Q: What does r2SCAN give for the As–O complex (As_Ga–O_As) in gallium(III) arsenide (charge -1, atom: As with 3 As at 2.50 to 3.03 Å, 1 Ga at 2.67 Å and 1 O at 2.75 Å, part of the defect)?
A: The net Bader charge on As in the ground state is 0.09 e and the shift in the QTAIM atomic charge of As from its value in the defect-free crystal is 0.76 e.